{"formula": "decomposition of adsorbed HCOOH to adsorbed HCO and adsorbed OH on the Cu(111) surface", "xc": "RPBE//rev-vdW-DF2", "remark": "not checked against measurements", "reaction energy E_rxn, non-interacting separate adsorbates [eV]": 1.26}
{"formula": "the gas-phase dissociation GaMe3(OH2) → GaMe2(OH2) + CH3", "xc": "B2GP-PLYP-D3(BJ)//ωB97X-D3(BJ)", "remark": "not checked against measurements", "0 K bond dissociation energy [eV]": 3.26}
{"formula": "pristine Ru(0001)", "case": "reaction HfCl4 → HfCl3* + Cl* at a full inhibitor layer of pyridine (bound by pyridine → pyridine*; 2.5 per nm²), surface cell area 1.57 nm², p = 10 Pa", "xc": "transition-state theory on r2SCAN+rVV10", "remark": "not checked against measurements; the inhibitors move aside, over an unknown barrier; with estimated vibrations", "Arrhenius activation energy of the surface reaction starting from the adsorbed state at 250 °C [eV]": 0.37, "log10 of the pre-exponential factor for the reaction from the adsorbed state in s⁻¹ at 250 °C": 13.1, "log10(k/s⁻¹) from the adsorbed state at 250 °C": 9.6, "log10 of the back-reaction rate constant in s⁻¹ at 250 °C": 3.4, "log10(r_fwd / s⁻¹) per site at 250 °C, reverse reaction neglected": 4.1}
{"formula": "amorphous In-Ga-Zn oxide (In:Ga:Zn = 4:1:1)", "case": "Zn atom (bonded to 5 O; to 6 O without the defect; 2.43 Å from the defect) at an O vacancy (charge +2; the missing O was bonded to 2 In and 2 Zn; nearest metals In at 2.0 Å, Zn at 2.4 Å, In at 2.7 Å, Zn at 2.8 Å and In at 3.4 Å)", "xc": "HSE06 on r2SCAN geometries", "remark": "such values missed their lab check; a learned potential made the glass; includes a lasting rearrangement of the glass", "nuclear quadrupole coupling constant C_Q of ⁶⁷Zn [MHz]": 20.8}
{"formula": "freestanding (111)-oriented film of R3-phase HfO2 (5 cation layers thick)", "case": "indexed on a 5.1 × 5.1 × 5.1 Å cell, with 2 H2O taken up on each face per 44 Å² cell, faces named by its polarization as cut", "xc": "r2SCAN+rVV10", "remark": "not checked against measurements; the film left that phase as it relaxed, and what it became depends on the search", "mean cation–O bond length for 3-coordinate O on the negatively polarized surface [Å]": 2.10, "mean Bader charge on O atoms coordinated to 3 cations on the negatively poled surface [e]": -1.32, "mean cation–O bond length for 4-coordinate O on the negatively polarized surface [Å]": 2.24, "mean Bader charge on O atoms coordinated to 4 cations on the negatively poled surface [e]": -1.37, "mean bond distance to the cation for 1-coordinate OH on the negatively polarised face [Å]": 2.02, "mean Bader charge of OH ligands bound to 1 cation on the face at the negative end of the polarization [e]": -0.65}
{"formula": "SiO2(101) (α-cristobalite) with a trimethylsilyl (TMS) coverage of 2.4 nm⁻², bound through O, and an OH coverage of 2.4 nm⁻²", "case": "etch step (*O)Si(CH3)3 + HF(g) + MeOH(g) → (*O)SiF(CH3)2 + CH3OH(g) + CH4(g) (HF replacing CH3, with MeOH as the proton's relay), 1.63 nm² surface cell", "xc": "r2SCAN+rVV10", "lower bound on the imaginary-mode wavenumber of the transition state [1/cm]": 936}
{"formula": "the gas-phase dissociative ionization e⁻ + BEt2Cl → BEt2 + Cl⁺ + 2 e⁻", "xc": "r2SCAN-D4//ωB97X-D3(BJ)", "remark": "not checked against measurements", "thermochemical threshold at 0 K [eV]": 18.27}
{"formula": "a-Si3N4 with an areal density of 4.3 per nm² for NH2 and 4.3 per nm² for NH", "case": "reaction Mo(CO)6 → Mo(CO)5* + CO at a full inhibitor layer of acetic acid (bound by AcOH + NH2* → C2H3O2* + NH3; 4.3 per nm²), surface cell area 1.16 nm², p = 10 Pa", "xc": "transition-state theory on optB88-vdW//r2SCAN+rVV10", "remark": "not checked against measurements; its edge-sharing tetrahedra may be unusually reactive; one patch of a glass that a learned potential made; the slab has a lower form; with estimated vibrations", "log10(k/s⁻¹) from the adsorbed state at 250 °C": -6.2}